Calculated properties

Formula & Case & Functional & Remark & Result \\
\hline
Al(CH3)3 adsorbed on Mo(321) precovered with 5.4 I per nm² & 1.11 nm² cell & rev-vdW-DF2 & this method missed its lab check on clean surfaces; the layer rearranges into a higher form than its reference, and a lower one may exist; an adsorbed state may be short-lived & E$_{ads}$ (negative if bound) -0.67 eV; shift in adsorption energy vs. the clean surface (positive if weaker) 1.79 eV \\
GaMe3 adsorbed on bare tetragonal SrTiO3(001), SrO-ended & associative (non-dissociative) adsorption at 0.83 nm⁻² & ωB97M-V//r²SCAN+rVV10 & not checked against measurements; the real surface's reconstruction is left out & adsorption energy E$_{ads}$ (negative = exothermic) -2.35 eV \\
trimethylgallium adsorbed on clean TiC(100) & associative (non-dissociative) adsorption at 0.82 nm⁻² & r²SCAN+rVV10 & this method missed its lab check; at best metastable, as a reacted form is lower in r2SCAN+rVV10 & adsorption energy E$_{ads}$ (negative = exothermic) -1.54 eV \\
RhCl(PF3)2 adsorbed on Rh(111) precovered with 5.1 O per nm² & 1.57 nm² cell & optB88-vdW//rev-vdW-DF2 & the same calculation in rev-vdW-DF2 missed its lab check on clean surfaces & E$_{ads}$ (negative if bound) -2.77 eV \\
SiCl$_{4}$ adsorbed on an IrSi(011) slab (axes b < a < c), Si-terminated and precovered with 5.1 F per nm² & slab cell with a surface area of 1.57 nm² & r²SCAN+rVV10//rev-vdW-DF2 & the same calculation in rev-vdW-DF2 missed its lab check on clean surfaces & E$_{ads}$ (negative if bound) -0.56 eV; shift in adsorption energy vs. the clean surface (positive if weaker) -0.04 eV \\
NH$_{3}$ adsorbed on a (211) iridium surface already carrying 1.6 acetylacetonate groups per square nanometer & 1.82 nm² cell, acac: acetylacetonate & rev-vdW-DF2 & this method missed its lab check on clean surfaces; the layer rearranges into a lower form than its reference; the search may have missed a lower arrangement of the layer & E$_{ads}$ (negative if bound) -1.46 eV \\
MgCp2 adsorbed on bare β-Ga2O3(010) & associative (non-dissociative) adsorption at 0.73 nm⁻² & r²SCAN+rVV10 & not checked against measurements; partly dissociated, with a bond stretched by over 18%; the surface is metastable, as it has a lower form; a bond of the surface opens & adsorption energy E$_{ads}$ (negative = exothermic) -4.17 eV \\
SiMe3(NMe2) adsorbed on fluorinated bixbyite Y2O3(111), with 9.3 F per nm² & associative (non-dissociative) adsorption at 0.52 nm⁻² & rev-vdW-DF2//r²SCAN+rVV10 & not checked against measurements; one of several forms of this termination & adsorption energy E$_{ads}$ (negative = exothermic) -0.81 eV \\